Calculated properties

## Bi2Si2O7 in C2/m
DD-r2SCANH with spin-orbit coupling results
offset of the lowest direct gap above the band gap computed with DD-r²SCANH: 0.05 eV

## lithium zinc phosphide (LiZnP) in F$\bar{4}$3m
DD-r2SCANH with spin-orbit coupling results
offset of the lowest direct gap above the band gap computed with DD-r²SCANH: 0.69 eV

## rhombohedral lithium niobate in R3c
DD-r2SCANH with spin-orbit coupling results
offset of the lowest direct gap above the band gap computed with DD-r²SCANH: 0.09 eV

## monoclinic gallium telluride in C2/m
DD-r2SCANH with spin-orbit coupling results
offset of the lowest direct gap above the band gap computed with DD-r²SCANH: 0.02 eV

## lanthanum gallium garnet (La$_3$Ga$_5$O$_{12}$) in Ia$\bar{3}$d
DD-r2SCANH with spin-orbit coupling results
offset of the lowest direct gap above the band gap computed with DD-r²SCANH: 0.00 eV

## wurtsalt ZrZnN$_2$ in P3m1
DD-r2SCANH with spin-orbit coupling results
offset of the lowest direct gap above the band gap computed with DD-r²SCANH: 0.70 eV

## potassium digermanate (K$_2$Ge$_2$O$_5$) in Cc
DD-r2SCANH with spin-orbit coupling results
offset of the lowest direct gap above the band gap computed with DD-r²SCANH: 0.00 eV

## ScCuBa$_2$O$_4$ in P4/mmm
DD-r2SCANH with spin-orbit coupling results
offset of the lowest direct gap above the band gap computed with DD-r²SCANH: 0.13 eV

## Zn$_2$TeI$_3$ in P2$_1$/c
DD-r2SCANH with spin-orbit coupling results
offset of the lowest direct gap above the band gap computed with DD-r²SCANH: 0.02 eV

## In$_2$Se$_5$ in C2/m
DD-r2SCANH with spin-orbit coupling results
offset of the lowest direct gap above the band gap computed with DD-r²SCANH: 0.21 eV

## ordered ZnTe$_{0.75}$Se$_{0.25}$ in P$\bar{4}$3m
DD-r2SCANH with spin-orbit coupling results
offset of the lowest direct gap above the band gap computed with DD-r²SCANH: 0.00 eV

## cubic LaAlO3 in Pm-3m
DD-r2SCANH with spin-orbit coupling results
offset of the lowest direct gap above the band gap computed with DD-r²SCANH: 0.12 eV

## LaGeS$_3$ in P2$_1$/c
DD-r2SCANH with spin-orbit coupling results
offset of the lowest direct gap above the band gap computed with DD-r²SCANH: 0.24 eV

## BaLi$_2$P$_2$ in I4/mmm
DD-r2SCANH with spin-orbit coupling results
offset of the lowest direct gap above the band gap computed with DD-r²SCANH: 0.09 eV

## SmLiSe₂ in I4₁/amd
DD-r2SCANH results
remark: 4f levels left out
offset of the lowest direct gap above the band gap computed with DD-r²SCANH: 0.00 eV

## ferroelectric orthorhombic hafnium oxide
DD-r2SCANH with spin-orbit coupling results
offset of the lowest direct gap above the band gap computed with DD-r²SCANH: 0.28 eV